Calculated properties

## Bi2Si3O9 [P6_3/m]
r2SCAN meta-GGA results
pressure dependence ∂ν_i/∂P of the highest-frequency vibration: 6.6 cm-1/GPa
Grueneisen coefficient of the highest-lying vibrational mode: 0.35
minimum Grüneisen coefficient of vibrational modes with wavenumbers of at least 50 cm-1: -0.4
elastic bulk modulus: 57 GPa

## KSb2 [C2/m]
r²SCAN+rVV10 results
pressure dependence ∂ν_i/∂P of the highest-frequency vibration: 1.6 cm-1/GPa
Grueneisen coefficient of the highest-lying vibrational mode: 0.19
minimum Grüneisen coefficient of vibrational modes with wavenumbers of at least 50 cm-1: 0.0
elastic bulk modulus: 21 GPa